First-principles data

rev-vdW-DF2 run on clean cobalt (0001) surface, ordered monolayer of the phosphonic acid C12H11O3P (R-PO(OH)2 → RPO3H* + ½ H2, R = biphenyl-4-yl) (remark: this kind of calculation missed its lab check) finished: grafting density giving the lowest per-molecule energy (of 3.17, 3.81 and 4.76) = 3.17 molecules/nm²